{"compound": "Ta2VC3", "space_group": "Immm", "method": "SevenNet-0 (machine-learned potential)", "cell volume per atom [A^3/atom]": 10.6}
{"compound": "double perovskite Cs2CuBiCl6", "space_group": "Fm-3m", "method": "DFT-PBEsol", "m_h* (harmonic average over directions) [m_e]": 0.451}